Calculated properties

- AgYSeS [P21], valence-band holes: HSE06+SOC Seebeck coefficient at 600 K and a carrier concentration of 1e+18 cm⁻³ 506 μV K⁻¹, Seebeck coefficient at 600 K and a carrier concentration of 1e+19 cm⁻³ 310 μV K⁻¹, Seebeck coefficient at 600 K and a carrier concentration of 1e+20 cm⁻³ 137 μV K⁻¹, Seebeck coefficient at 600 K and a carrier concentration of 1e+21 cm⁻³ 64 μV K⁻¹